monoclinic Ag2CO3, Si_C, on 1 of 6 sublattice sites / SCAN+rVV10 (remark: doubtful: it includes the strain energy of another functional's geometry) / substitution energy -3.37 eV